DFT results

At the rev-vdW-DF2 level, Si₂H₆(a) → SiH₃SiH₂(a) + H(a) on the Ru(0001) surface with a preadsorbed silicon density of 11.8 atoms/nm² (1.02 nm² cell) (remark: not checked against measurements; the surface itself rearranges; the layer rearranges into a lower form than its reference; the layer has a lower arrangement that the search missed) shows a reaction energy (each species adsorbed separately) of -1.55 eV.
According to RPBE//rev-vdW-DF2, the reaction C2H2* → CHC* + H* on Mo(110) precovered with 10.7 O per nm² (1.12 nm² cell) (remark: not checked against measurements; the layer rearranges into a lower form than its reference; the layer has a lower arrangement that the search missed) has a reaction energy (each species adsorbed separately) of 0.66 eV.